DFT results

We ran HSE on interstitial Ta in α-SnO (P4/nmm) (remark: an unsure finite-size correction; a lower state may be missing; a charge may not be stable; this method missed its lab check on levels) and found that its zero-phonon line (ZPL) for hole capture at q = +1 is 0.19 eV.
When orthorhombic TaIrTe4 (Pmn21, #31) (r2SCAN-relaxed structure, a < b < c) is calculated with PBEsol + Boltzmann transport with a constant mean free path (remark: not checked against measurements; without dispersion, so weakly bound layers or chains may lie too far apart; its Fermi surface is small, so slight doping could change this greatly), the three-axis average of the transverse orbital MR at a field-mean free path product of 100 T nm is 4.9 %, the three-axis average of the transverse orbital MR at a field-mean free path product of 1000 T nm is 150 %, the orbital contribution to the longitudinal magnetoresistance at Bλ = 100 T nm, averaged over x, y and z is 1.8 % and the orbital contribution to the longitudinal magnetoresistance at Bλ = 1000 T nm, averaged over x, y and z is 14 %.
When a free pair of neutral hydrogen and cobalt atoms (putative electronic ground state) is calculated with scalar-relativistic r²SCAN, the highest occupied molecular orbital energy at a separation of 0.6 Å is -5.50 eV, the highest occupied molecular orbital energy at a separation of 0.7 Å is -5.38 eV, the highest occupied molecular orbital energy at a separation of 0.8 Å is -3.49 eV, the highest occupied molecular orbital energy at a separation of 0.9 Å is -3.63 eV, the highest occupied molecular orbital energy at a separation of 1 Å is -5.10 eV and the highest occupied molecular orbital energy at a separation of 1.1 Å is -4.97 eV.
When the gas-phase dissociation Zn(NMe2) → Zn + NMe2 is calculated with PBE0-D3(BJ)//ωB97X-D3(BJ) (remark: not checked against measurements), the bond strength (BDE, 0 K) is 0.36 eV.
We ran LAK on tetragonal Pt3Al (P4/mbm, #127) (geometry optimized at the r²SCAN level) and found that its specific Sharvin conductance, (001) plane is 0.410 ×10¹⁵ S/m², its specific Sharvin conductance, (100) plane is 0.552 ×10¹⁵ S/m², its specific Sharvin conductance, (110) plane is 0.560 ×10¹⁵ S/m², its specific Sharvin conductance, (101) plane is 0.533 ×10¹⁵ S/m² and its specific Sharvin conductance, (111) plane is 0.542 ×10¹⁵ S/m².
We ran HSE06+rVV10 on r²SCAN+rVV10 geometries on one zinc atom on an unsupported 1H-WSe2 monolayer with two neighbouring columns of selenium removed (remark: not checked against measurements) and found that its energy barrier for passing through the monolayer from the landing site is 1.00 eV.
When the gas-phase dissociative electron attachment e⁻ + Al(NCO)2 → Al(NCO)⁻ + NCO is calculated with CCSD(T)//ωB97X-D3(BJ) (remark: not checked against measurements), the E_th (thermochemical, 0 K) is 2.94 eV.
When the ligand transfer F* + GeCl4 → Cl* + GeFCl3, which hands Cl to a top Hf atom (originally bonded to 6 F) on HfF4(100) (1.52 nm² cell) is calculated with r²SCAN+rVV10 (remark: this method missed its lab check on barriers), the reaction barrier with respect to the adsorbed reactant is 0.67 eV, the ΔE_TS (relative to the separated reactants) is 0.02 eV, the activation energy of the reverse reaction, measured from the adsorbed products is 0.43 eV and the overall activation barrier including product desorption (maximum energy increase from any state to a subsequent one) is 0.96 eV.
We ran PBE0-D3(BJ) on the gas-phase reaction Si(SiH3)F3 → Si(SiH3)F2 + F and found that its bond dissociation enthalpy, ΔH_298 is 637.1 kJ/mol and its entropy of reaction, ΔS_rxn (T = 298 K, P = 1 bar) is 156 J/(mol K).
We ran ωB97X-D3(BJ) on the vapor-phase ligand metathesis of NbI5 with SiH2Cl2 giving NbClI4 and SiH2ClI and found that its distance between the Nb and I atoms of the reacting bond in the first reactant is 2.60 Å, its Mayer bond order in reactant 1 of the Nb–I bond involved in the reaction is 1.27, its Hirshfeld partial charge on the Nb atom of the first reactant is 0.46 e, its second reactant's reacting Si–Cl bond length is 2.04 Å, its MBO of the reacting Si–Cl bond in reactant 2 is 1.18 and its Si Hirshfeld charge (reactant 2) is 0.35 e.
We ran rev-vdW-DF2//r²SCAN+rVV10 on the reaction O-H* + Ru(PhEt)(Et-chd) → O-Ru(PhEt)(Et-chd·H)* (Ru(PhEt)(Et-chd) = (1-ethyl-1,4-cyclohexadiene)(ethylbenzene)ruthenium) at a full inhibitor layer of (dimethylamino)trimethylsilane (bound by SiMe3(NMe2) + H* → SiC3H9* + C2H7N; 0.7 per nm²) on methylated amorphous SiO2 with 2.8 × 10¹⁴ Si-CH3/cm² and 1.4 × 10¹⁴ OH/cm² (SiOCH model) (1.45 nm² surface unit cell) (remark: not checked against measurements; one patch of a glass that a learned potential made; the slab may have a lower form) and found that its final-state energy with products adsorbed, relative to reactants at infinite separation is 0.04 eV.
We ran DD-PBE0 on HSE06 geometries on a N_i center in β-Si3N4 (charge -2, spin 1/2, about C1 symmetry, nucleus: Si with 4 N at 1.70 to 1.76 Å, 2.89 Å from the atom with the most spin) (remark: this charge is never the stable one) and found that its atomic spin population (Voronoi partitioning) is -0.001 electrons.
When a Ru_Al center in α-Al2O3 (total magnetization (μB): 2 for q = +1, 1 for q = 0) is calculated with r²SCAN (remark: from an extrapolated curve; such barriers missed their lab check, and real ones can be far lower), the ΔE_b for hole capture, q = 0 (classical, from potential energy curves along the configuration coordinate) is 0.41 eV.
When the gas-phase reaction Ru(EtCp)Et(CO)2 + NH3 → RuEt(NH2)(CO)2 + EtCpH is calculated with transition-state theory on r²SCAN-D4//PBE0-D3(BJ) (remark: not checked against measurements; the saddle lies below the separated products; the barrier from the reactants' complex may be much higher), the log10 k_eff (s⁻¹) per molecule at 100 Pa co-reactant pressure and 200 °C is -11.6, the log10 k_eff (s⁻¹) per molecule at 100 Pa co-reactant pressure and 300 °C is -9.2 and the log10 k_eff (s⁻¹) per molecule at 100 Pa co-reactant pressure and 400 °C is -7.6.
When one adsorbed Ru atom on a (110)-oriented Cu substrate compressed by 3% along both in-plane directions is calculated with r²SCAN+rVV10, the shortest distance to an Cu atom at the transition state of the lowest-barrier hop is 2.36 Å, the transition-state height above the clean surface's topmost atom, for the lowest-barrier hop is 1.16 Å, the net Bader charge at the saddle point of the lowest-energy hopping path is -0.06 e and the absolute value of the Hirshfeld-projected spin moment on the adatom, easiest-hop TS is 2.17 Bohr magnetons.
We ran r²SCAN on a Zn atom (neighbours O at 1.96, 1.96, 2.00 and 2.12 Å; H at 1.93 Å; nearest metal Ga at 2.83 Å; 1.93 Å from the defect) at interstitial H (charge 0; as H on metal; nearest metals Zn at 1.9 Å, Ga at 2.2 Å, Ga at 2.8 Å, Ga at 2.9 Å and Ga at 3.0 Å) in a-Ga-Zn-O (cation ratio Ga:Zn = 5:1) (remark: a learned potential made the glass; this form is never the stable one in HSE06) and found that its s-like net spin within the atom's PAW radius is -0.008 electrons, its spin-up minus spin-down p occupancy of the atom's PAW sphere is -0.002 electrons and its d contribution to the atomic spin moment inside the PAW sphere is 0.036 electrons.
When orthorhombic Rh2Si (Pnma, #62) is calculated with RPBE + defect scattering theory (remark: not checked against measurements), the ρ_0 per at.% excess Rh (dilute limit, Rh_Si antisites) is 56.9 μΩ·cm.
We ran r²SCAN on an unsupported 0.88-nm-thick nanosheet with (111) faces, made of cubic Rh (Fm-3m, #225) (thickness of 4 atomic planes) (remark: its moments are unsure) and found that its largest local magnetic moment on any atom is 0.00 Bohr magnetons.
When AlMe2Cl adsorbed on bare GaAs(110) (coverage 0.74 per nm², intact) is calculated with ωB97M-V//r²SCAN+rVV10 (remark: the same calculation in r2SCAN+rVV10 missed its lab check; counts from the monomer, though the vapour can be largely dimers), the adsorption energy, defined as E(adsorbate/surface) − E(surface) − E(free adsorbate) is -1.63 eV.
We ran DD-r²SCAN on a Cd_Ga center in wurtzite GaN (total magnetization (μB): 1 for q = 0, 0 for q = -1) (remark: such values missed their lab check) and found that its classical (Franck-Condon) emission energy for radiative electron capture at charge 0 is 2.48 eV and its vertical optical transition energy for hole ionization at q = 0 is 1.21 eV.
We ran HSE06 on r²SCAN geometries on a Ga atom (neighbours O at 1.91, 1.93, 2.05, 2.07 and 2.13 Å; H at 1.62 Å; nearest metal In at 2.97 Å; 1.62 Å from the defect) at an O vacancy holding one H (charge -1; as H on metal; the missing O was bonded to 3 In and 1 Ga; nearest metals In at 1.6 Å, In at 1.8 Å, In at 2.2 Å, Zn at 3.5 Å and Ga at 3.6 Å) in amorphous InGaZnO4 (remark: such values missed their lab check; a learned potential made the glass; metals trap two of the electrons, and in HSE06 such forms are almost never as stable as charge +1; the sign means little, as η is near 1) and found that its ⁷¹Ga quadrupole coupling C_Q (eQV_zz/h) is 19.5 MHz and its quadrupolar asymmetry is 0.94.
We ran r²SCAN+rVV10 on rev-vdW-DF2 geometries on an ordered monolayer of the phosphonic acid C12H11O3P (R-PO(OH)2 → RPO3H* + ½ H2, R = biphenyl-4-yl) on adsorbate-free Mo(110) surface (remark: not checked against measurements; a small difference, which magnifies errors) and found that its reaction energy ΔE_r per molecule inserted into the monolayer (from 3.58 to 4.09 molecules/nm², negative if downhill) is -3.9 eV and its reaction energy ΔE_r per molecule inserted into the monolayer (from 4.09 to 4.77 molecules/nm², negative if downhill) is -5.4 eV.
When the gas-phase reaction BF3 + H2S → BF2(SH) + HF is calculated with transition-state theory on PBE0-D3(BJ) (remark: not checked against measurements; the barrier from the reactants' complex may be much higher), the log10 k_eff (s⁻¹) per molecule at 100 Pa co-reactant pressure and 200 °C is -9.1, the log10 k_eff (s⁻¹) per molecule at 100 Pa co-reactant pressure and 300 °C is -7.0 and the log10 k_eff (s⁻¹) per molecule at 100 Pa co-reactant pressure and 400 °C is -5.5.
We ran B2GP-PLYP-D3(BJ)//ωB97X-D3(BJ) on PtI⁺ formation from gas-phase PtI2 (e⁻ + PtI2 → PtI⁺ + I + 2e⁻) (remark: not checked against measurements; includes a large, rough spin-orbit shift) and found that its E_th (thermochemical, 0 K) is 11.41 eV.